{"formula": "InGaZnO4 (IGZO)", "sg": "P2/m", "case": "nearest-neighbor H(i)–N(O) pair, Ga and Zn ordered in rows, charge 0, on the O site with 2 Ga at 1.90 Å and 2 Zn at 1.99 to 2.34 Å, atom: N with 1 H at 1.02 Å, 2 Ga at 1.92 Å and 1 Zn at 2.01 Å, part of the defect", "xc": "r²SCAN ΔSCF", "remark": "such values missed their lab check", "N 1s BE shift referenced to the nitrogen-on-oxygen defect with charge -1 [eV]": 1.67, "initial-state N 1s binding-energy shift with respect to the N_O defect with charge -1 [eV]": 1.19, "final-state contribution to the N 1s core-level shift relative to N on the O site in charge state -1 [eV]": 0.48}
{"formula": "bare Co(0001)", "case": "N atom (in H5NSi3; bonded to 3 Si, and to Co of the surface) of reacted trisilylamine (split into H8NSi3 (on Co) and H (on Co)), coverage 1.19 per nm²", "xc": "r²SCAN ΔSCF on r²SCAN+rVV10 geometries", "remark": "not checked against measurements; other products may be lower", "N 1s chemical shift from nitrogen bonded to 3 Si in the free SiH3(NSi2H6) molecule, vacuum-referenced by adding the adsorbate-free surface's work function [eV]": -1.66, "N 1s binding-energy shift excluding final-state relaxation, with the pre-adsorption surface work function added (reference: N bonded to 3 Si in gas-phase SiH3(NSi2H6)) [eV]": 1.26, "relaxation contribution to the N 1s chemical shift relative to N bonded to 3 Si in the free SiH3(NSi2H6) molecule, after addition of the adsorbate-free substrate's work function [eV]": -2.92}
{"formula": "α-cristobalite SiO2(101) with 4.9 single silanols per nm²", "case": "N atom (in H3N2Ru; bonded to H, N and Ru; accepting an H bond from O) of the adsorbed product of the step O-Ru(C5H5)* + N2H4 → O-Ru(NHNH2)* + CpH (earlier: RuCp2 binds at O-H and loses Cp as CpH), coverage 0.61 per nm²", "xc": "r²SCAN ΔSCF on r²SCAN+rVV10 geometries", "remark": "not checked against measurements; the product may have lower forms", "N 1s binding energy shift relative to N bonded to 2 H and N in gas-phase N2H4 [eV]": -0.62, "initial-state N 1s binding energy shift with respect to N bound to 2 H and another N in gaseous N2H4 [eV]": 1.54, "final-state contribution to the N 1s core-level shift relative to N bonded to 2 H and N in gas-phase N2H4 [eV]": -2.16}
{"formula": "hydroxylated m-HfO2(-111) with terminal and bridging OH coverages of 2.3 and 2.3 nm⁻²", "case": "N atom (in C6H18N3Zr; bonded to 2 C and Zr, and to Hf of the surface; one of 2 alike) of reacted Zr(NMe2)4 (split into C6H18N3Zr (on Hf and O) and C2H7N (with H from the slab, with no bond to the surface)), areal coverage of 0.76 per square nanometer", "xc": "PBEsol ΔSCF on r²SCAN+rVV10 geometries", "remark": "not checked against measurements; other products may be lower", "N 1s core-level shift relative to N bonded to 2 C and Zr in gas-phase Zr(NMe2)4 [eV]": 0.15}
{"formula": "clean TiN(100)", "case": "N atom (bonded to N, and to Ti of the surface) of intact adsorbed N2, areal coverage of 0.86 per square nanometer", "xc": "r²SCAN ΔSCF on r²SCAN+rVV10 geometries", "remark": "not checked against measurements", "ΔE_B(N 1s) vs. N bonded to N in N2(g), Φ of the adsorbate-free surface added [eV]": -6.94, "N 1s core-level shift in the initial-state approximation (referenced to N bonded to N in gas-phase N2, with the pre-adsorption work function added) [eV]": -0.34, "screening contribution to the N 1s binding energy shift vs. N bonded to N in gaseous N2 (adsorbate-free surface work function added) [eV]": -6.60}
{"formula": "Si3N4/Al0.25Ga0.75N structure with polar interfaces", "case": "N atom (bonded to 1 Si at 1.91 Å and 3 Ga at 1.97 to 2.17 Å; 5.1 Å from the defect's centre; 0.6 Å into the Al0.25Ga0.75N from the interface at the N face (000-1) of Al0.25Ga0.75N) at an N vacancy (charge +3; 2.3 Å into the amorphous Si3N4 from the interface at the N face (000-1) of Al0.25Ga0.75N) in a stack", "xc": "r²SCAN ΔSCF on HSE06 geometries", "remark": "atoms' shifts narrowly missed their lab check; one small model of the interface; includes a wider rearrangement of the stack", "N 1s BE shift vs. the same atom without the defect [eV]": 2.09}
{"formula": "β-silicon nitride", "case": "Pb(Si) defect, charge 0, atom: N with 3 Si at 1.76 Å, 2.9 Å from the defect", "xc": "PBEsol ΔSCF on r²SCAN geometries", "remark": "such values missed their lab check", "N 1s BE shift referenced to the same crystallographic site in the pristine host [eV]": 0.27, "N 1s core-level binding energy shift relative to the average over N sites in the perfect crystal [eV]": 0.37}
{"formula": "clean RuAl(110)", "case": "N atom (in C2CoNO3; bonded to O and Co, and to Ru of the surface) of reacted Co(CO)3(NO) (split into C2CoNO3 (on Al and Ru) and CO (on Ru)), areal coverage of 1.00 per square nanometer", "xc": "r²SCAN ΔSCF on r²SCAN+rVV10 geometries", "remark": "not checked against measurements; other products may be lower", "nitrogen 1s binding energy plus the work function of the adsorbate-free surface, relative to the 1s binding energy of nitrogen bonded to oxygen and cobalt in Co(CO)3(NO) vapor [eV]": -3.80, "initial-state part of the N 1s shift (relative to N bonded to O and Co in gaseous Co(CO)3(NO), after adding the adsorbate-free surface's work function) [eV]": -0.77, "final-state (screening) part of the N 1s shift (relative to N bonded to O and Co in gaseous Co(CO)3(NO), after adding the adsorbate-free surface's work function) [eV]": -3.03}
{"formula": "Al2O3/GaN(0001)", "case": "N atom (bonded to 3 Ga at 1.91 to 2.00 Å and 1 Al at 1.92 Å; 2.4 Å from the defect's centre; 0.7 Å into the GaN from the interface at the N face (000-1) of GaN) at interstitial H (charge -1; 2.2 Å into the GaN from the interface at the N face (000-1) of GaN) in a stack", "xc": "PBEsol ΔSCF on HSE06 geometries", "remark": "atoms' shifts narrowly missed their lab check; one small model of the interface; the glass has partly ordered", "N 1s BE shift vs. the same atom without the defect [eV]": -0.80, "initial-state part of the defect-induced N 1s BE shift (same atom, with vs. without the defect) [eV]": -0.78, "screening part of the defect-induced N 1s core-level shift (same atom, with vs. without the defect) [eV]": -0.02}
{"formula": "wurtzite GaN", "sg": "P63mc", "case": "Mg on Ga's site next to interstitial F, charge -2, atom: N with 3 Ga at 1.87 to 1.94 Å and 1 Mg at 2.11 Å, 2.1 Å from the defect", "xc": "HSE06 ΔSCF on r²SCAN geometries", "remark": "such values missed their lab check", "N 1s binding energy shift with respect to the pristine bulk [eV]": -1.84}
{"formula": "clean NiSi(010) (Pnma setting, b the shortest axis)", "case": "N atom (bonded to 2 C and Si) of intact adsorbed SiH2(NMe2)2, areal coverage of 0.89 per square nanometer", "xc": "RPBE ΔSCF on r²SCAN+rVV10 geometries", "remark": "not checked against measurements; the thin slab distorts; the surface is metastable, as it has a lower form; the hole is probably overscreened in this small cell", "core-level N 1s binding-energy shift (relative to N bonded to 2 C and Si in gaseous SiH2(NMe2)2, after adding the adsorbate-free surface's work function) [eV]": -0.24}
{"formula": "bare Mo(110) surface", "case": "N atom (bonded to 2 C, and to 2 Mo of the surface) of intact adsorbed imidazole, areal coverage of 0.89 per square nanometer", "xc": "RPBE ΔSCF on r²SCAN+rVV10 geometries", "remark": "not checked against measurements", "core-level N 1s binding-energy shift (relative to N bonded to 2 C in gaseous imidazole, after adding the adsorbate-free surface's work function) [eV]": -1.32}